When an O atom (bonded to 2 In, 1 Ga and 1 Zn; 3.03 Å from the defect) at an O vacancy (charge +2; the missing O was bonded to 1 Ga and 2 Zn; nearest metals Zn at 2.6 Å, Zn at 2.8 Å, Zn at 2.9 Å, Ga at 2.9 Å and Ga at 3.5 Å) in amorphous InGaZnO<sub>4</sub> (a-InGaZnO<sub>4</sub>) is calculated with LAK on r²SCAN geometries (remark: such values missed their lab check; a learned potential made the glass), the oxygen-17 quadrupolar coupling C_Q is -4.54 MHz.